DFT results

At the r²SCAN+rVV10 level, a surface Al atom (bonded to 3 N, and to Co of the adsorbate; level with the adsorbate-free surface's top heavy atom) beside intact adsorbed CoCp(CO)2 on pristine AlN (10-10) facet (coverage = 1.08/nm2) shows a smallest bonded Al–N distance of 1.81 angstrom, a max. Al-N bond distance of 1.90 angstrom and a substrate–adsorbate bond distance d(Al–Co) of 2.73 angstrom.